First-principles data

* CoPt7Ge4 in Pm: r²SCAN N(E) within ~0.4 eV of EF 0.331 states/eV per atom
* SrCa2Cu2 in P4/mbm, Hf atom occupying a Sr lattice site, site fraction 1/6: N12 N(E) within ~0.4 eV of EF 0.742 states/eV per atom
* Ga7Al3 in P-1, Sn substituting for Ga (site 4 of 4), 1 in 28: r²SCAN (remark: doubtful: the cells may differ in a second way, such as a distortion that only some of them made, so their differences needn't come from the stated change) N(E) within ~0.4 eV of EF 0.347 states/eV per atom
* Mo3Al8 in C2/m, Re atom occupying a Mo lattice site (12-fold site), site fraction 1/9: GGA-PBEsol substitution energy E_sub 0.71 eV
* Sr3Cr2O8 in C2, neutral Sr vacancy (10-fold site), 26 atoms per supercell: HSE (remark: doubtful: the result may owe much to the strain of another method's geometry) calculated largest energy gap near the Fermi level 1.111 eV, calculated HOMO-LUMO gap 1.111 eV
* Mg2Pt9Ag in P4/mmm, Cu atom occupying a Mg lattice site, site fraction 1/4: PET-OMAD-S (machine-learned potential) substitution energy E_sub 1.91 eV
* Pd2AgSn4 in R-3m, Ga atom occupying a Sn lattice site (10-fold site), site fraction 1/16: r2SCAN+SOC N(E) within ~0.4 eV of EF 0.367 states/eV per atom
* USbS in P4/nmm, (100) surface, 4.0 Å film: PBEsol+SOC E_vac − EF 4.18 eV
* LiCd2GaS4 in I-42m: r²SCAN formation energy from the elements -1.01 eV per atom
* Y2Sc4InN7 in R-3m, neutral Sc vacancy (site 2 of 2), 42 atoms per supercell: GGA-PBEsol (remark: doubtful) total spin magnetic moment of the cell 0.108 μB, highest spin magnetic moment among all atomic sites 0.018 μB
* SrAu2ZnSn in I-4m2, Co atom occupying a Zn lattice site, site fraction 1/5: r²SCAN substitution energy E_sub 1.24 eV
* Li2CdCoN2 in Cm: SevenNet-l3i5 (machine-learned potential) bulk modulus K 70 GPa
* ordered TaW0.8Mo0.2 (110) in P4/mmm, 9.1 Å thick: HSE (remark: doubtful) N(E) within ~0.2 eV of EF 0.552 states/eV per atom
* Co8NiAg in P3m1: HSEsol N(E) within ~0.4 eV of EF 0.238 states/eV per atom, spin polarization near EF -9.37 %, highest spin magnetic moment among all atomic sites 2.195 μB
* MgSnGe2O6 in R3, nanosheet, 2 layers thick: HSE calculated E_gap 4.29 eV
* TiNb4 (100) in C2/m, 20.2 Å thick: HSE E_vac − EF 3.54 eV
* InGa2BAs4 in R3m, Hg atom occupying an In lattice site, site fraction 1/4: r²SCAN substitution energy E_sub 0.91 eV
* Mg2Ga (10-10) in R32, 6.2 Å thick: HSE calculated E_gap 0.00 eV
* Ga2S3 in Cmc21, nanosheet, 2 layers thick: HISS ionisation energy 7.70 eV
* Au2Sn3 in R-3c, (10-10) surface, 8.4 Å film: AM05 (remark: doubtful) N(E) within ~0.2 eV of EF 0.370 states/eV per atom
* Ag5Cu2 in R-3m: EAM (force field) bulk modulus K 110 GPa
* Ca4IrO6 in R-3c, P atom occupying an O lattice site, doped with 8.33% phosphorus: GGA-PBEsol (remark: doubtful: the moment doesn't fit the electron count, so bands are partly filled on this k-mesh) total spin magnetic moment of the cell 0.595 μB, highest spin magnetic moment among all atomic sites 0.118 μB
* ordered Sc0.5Ga0.5N (10-10) in R-3m, 4.5 Å thick: GGA-PBEsol γ_surf 2.34 J/m2
* Cs2CuAuI6 in I4/mmm: HSE calculated direct band gap 1.613 eV